Formula & Case & Theory & Remark & Result \\
\hline
amorphous SiCN:H with a hydrogen content of 21 at.% (simulation cell Si$_{46}$N$_{32}$C$_{26}$H$_{28}$) & one CH4 molecule, transition state at the bottleneck of one cell, ring of 10 Si, 4 C and 6 N atoms, centered 1.18 Å from the nearest atom of the unperturbed glass, shortest contact H–H 1.65 Å & r2SCAN+rVV10 & the glass is a bond-switching model; for the intact gas, which may also react with the glass & 7th highest harmonic normal-mode frequency of the gas species with the glass network fixed 1380 cm^-1; 8th highest harmonic normal-mode frequency of the gas species with the glass network fixed 1340 cm^-1; 9th highest harmonic normal-mode frequency of the gas species with the glass network fixed 1320 cm^-1; 10th highest harmonic normal-mode frequency of the gas species with the glass network fixed 720 cm^-1; 11th highest harmonic normal-mode frequency of the gas species with the glass network fixed 520 cm^-1; 12th highest harmonic normal-mode frequency of the gas species with the glass network fixed 440 cm^-1 \\
polar orthorhombic (Pca21) HfO2 with Al on 12.5% of the cation sites, Ge on 6.25% of the cation sites and compensating vacancies on 3.12% of the O sites & stress-free, one quasi-random Hf26Al4Ge2O62 cell, uniform polarization reversal through the tetragonal structure & r2SCAN+rVV10 & the polar phase is strongly distorted; the tetragonal structure is distorted & volume per cation site (TS) 32.60 Å³; calculated band gap E$_{g}$ (at the transition state) 3.97 eV \\
Si(110), with one H on each top Si atom, after replacing 2.4 H per nm² by F & reaction H(surface) + HF(g) → F(surface) + H2(g), 1.25 nm² cell & rev-vdW-DF2//r2SCAN+rVV10 & r2SCAN+rVV10 missed its lab check on metals & avg. reaction energy, zero to current coverage -0.99 eV; mean reaction energy between 0.8 nm⁻² and this coverage -0.98 eV \\
conversion of the ring species cyclo[CH$_{2}$CH$_{2}$CH$_{2}$CH$_{2}$CHCH]* to cyclo[CH$_{2}$CH$_{2}$CH$_{2}$CHCHCH]* with release of H* onto Ru(0001) & - & harmonic transition-state theory on RPBE//rev-vdW-DF2 & - & log10 k$_{f}$(200 °C) in s⁻¹ 11.5; log10 k$_{f}$(300 °C) in s⁻¹ 11.8; log10 k$_{f}$(400 °C) in s⁻¹ 12.0; log₁₀(k_−1/s⁻¹), reverse step, per site with θ = 1 for each reacting adsorbate, T = 300 °C 7.0; log₁₀ of the surface reaction probability per collision from the gas phase at 300 °C -6.2 \\